lonsdaleite silicon | SCC-DFTB (tight binding) | elastic stiffness c33: 210.0 GPa | elastic stiffness c44: 53.33 GPa | ν_VRH: 0.239 | empirically predicted hardness HV: 9.341 GPa | longitudinal sound velocity vl (polycrystalline): 8.877 km s⁻¹ | speed of sound (shear waves, polycrystal): 5.198 km s⁻¹; vs expt.: Si (Fd-3m): Knoop hardness = 1100 kgf/mm² (298 K), longitudinal speed of sound = 9101 m/s, transverse speed of sound = 5.34 km/s; Si (cubic, Fd-3m): Poisson's ratio = 0.28